Calculated properties

H3 Rb1 Te1 [Pnnm] by hybrid DFT (HSE06) -> calculated band gap 1.32 eV
C3H6N4O5 [P2_1/c] by hybrid DFT (HSE06) -> calculated band gap 5.18 eV
P3 Pd1 Sr2 [P2_1/c] by hybrid DFT (HSE06) -> calculated band gap 0.00 eV
Mg3 Sn1 Te4 [I-42m] by hybrid DFT (HSE06) -> calculated band gap 1.43 eV
Cl6 Na1 Po1 Rb1 [P312] by hybrid DFT (HSE06) -> calculated band gap 4.60 eV
Te4 Tl5 Y1 [C2/m] by r2SCAN+rVV10 -> calculated band gap 0.28 eV
Bi3 Cl2 K1 O4 [Cmcm] by DFT (r2SCAN) -> calculated band gap 3.07 eV
C15H13Br4NO4 [P-1] by hybrid DFT (HSE06) -> calculated band gap 3.31 eV
TiTa2S4 [C2/m] by hybrid DFT (HSE06) -> calculated band gap 0.00 eV
Br6 Sc1 Y1 [C2] by r2SCAN+rVV10 -> calculated band gap 3.42 eV
Cs1 In3 O5 [Pnma] by hybrid DFT (HSE06) -> calculated band gap 3.07 eV
Ge1 P4 Si1 Zn2 [I-4] by GW (G₀W₀@r2SCAN) -> calculated band gap 2.05 eV
Cs2 F12 K1 Mn3 [C2/c] by hybrid DFT (HSE06) -> calculated band gap 3.71 eV
Ca2 Ir3 O9 [Im-3] by hybrid DFT (HSE06) -> calculated band gap 0.00 eV
C14H15Cl2NS [P-1] by hybrid DFT (HSE06) -> calculated band gap 4.39 eV
Bi1 La1 Pd4 [F-43m] by DFT (r2SCAN) -> calculated band gap 0.00 eV
C10H8AgCuN5O8 [P-1] by hybrid DFT (HSE06) -> calculated band gap 2.99 eV
Ba1 Ga2 Ge2 [P-3m1] by hybrid DFT (HSE06) -> calculated band gap 0.00 eV
Al4 Ca2 Mg1 Pd3 [P-4m2] by DFT (r2SCAN) -> calculated band gap 0.00 eV
I4 In1 Na1 Tl2 [P2/m] by hybrid DFT (HSE06) -> calculated band gap 1.92 eV
F1 Nb1 O3 Zn1 [C2/m] by hybrid DFT (HSE06) -> calculated band gap 5.41 eV
Ce1 Li6 N6 U2 [P-3] by DFT (r2SCAN) -> calculated band gap 0.00 eV
KGeVS3 [P21/m] by hybrid DFT (HSE06) -> calculated band gap 0.89 eV
KNpVCl6 [P-31c] by hybrid DFT (HSE06) -> calculated band gap 3.77 eV
K4LiPa3Te8 [R-3m] by hybrid DFT (HSE06) -> calculated band gap 0.00 eV
Cu2 F7 Li3 [Cmc2_1] by hybrid DFT (HSE06) -> calculated band gap 4.61 eV
Br6 Cl2 Na6 V1 [Fm-3m] by hybrid DFT (HSE06) -> calculated band gap 4.27 eV
Ga4 Pd2 Y5 [Pbam] by DFT (r2SCAN) -> calculated band gap 0.00 eV
C8H9FN6O [P-1] by hybrid DFT (HSE06) -> calculated band gap 4.01 eV
Sc6P2SeS3 [C2/m] by DFT (r2SCAN) -> calculated band gap 0.00 eV
Br4 Cu1 Na1 [P2_1/c] by hybrid DFT (HSE06) -> calculated band gap 0.94 eV
Ir1 Mg2 Pt1 [Fm-3m] by DFT (r2SCAN) -> calculated band gap 0.00 eV